First-principles data

PET-MAD-S 1.6 (machine-learned potential) gives O7 Tl4 V2 (P-3m1) (+2% uniaxial strain along [1-100], other dimensions held) an energy relative to the unstrained cell of 1.171 meV/atom and a uniaxial stress, positive in tension of 0.966 GPa.
SevenNet-l3i5 (machine-learned potential) gives a 2D sheet of Ni1 O6 V2 (+1% biaxial strain in its plane) an energy relative to the unstrained cell of 0.808 meV/atom and a mean in-plane stress, positive in tension of 0.749 N/m.
PET-OMAD-S+D3(BJ) (machine-learned potential) predicts that ordered GaTe0.75Se0.25 (P3m1) (+0.75% biaxial strain in the (0001) plane) has an energy relative to the unstrained cell of 0.933 meV/atom and a mean in-plane stress, positive in tension of 0.728 GPa.
rev-vdW-DF2 gives C3 Pb1 Si3 Sn1 (P3m1) (-1.6% biaxial strain in the (0001) plane) an energy relative to the unstrained cell of 10.04 meV/atom and a mean in-plane stress, positive in tension of -6.735 GPa.
MACE-MPA-0 (machine-learned potential) gives Al9 Ca1 Pt2 (P6/mmm) (+1% biaxial strain in the (0001) plane) an energy relative to the unstrained cell of 1.529 meV/atom and a mean in-plane stress, positive in tension of 1.238 GPa.
PBEsol+D3(BJ) gives As1 Ga1 In1 Sb1 (Pmm2) (-0.75% biaxial strain in the (010) plane) an energy relative to the unstrained cell of 1.277 meV/atom and a mean in-plane stress, positive in tension of -0.854 GPa.
Stillinger-Weber (force field) gives ordered Hg0.5Zn0.5Te (P3m1) (+1% uniaxial strain along [0001]) an energy relative to the unstrained cell of 0.487 meV/atom and a uniaxial stress, positive in tension of 0.509 GPa.
MACE-MPA-0 (machine-learned potential) gives ordered W0.5Mo0.5N (Imm2) (+1% uniaxial strain along [010], other dimensions held) an energy relative to the unstrained cell of 2.881 meV/atom and a uniaxial stress, positive in tension of 9.161 GPa.